CuAlSnSe4 [I-4], neutral missing Se atom
functional: r2SCAN+rVV10
M_tot(with vacancy) − M_tot(pristine): 0.00 μ_B

V3GaC2 (10-10) surface [P6_3/mmc]
functional: PBEsol
surface energy σ: 2.20 J/m^2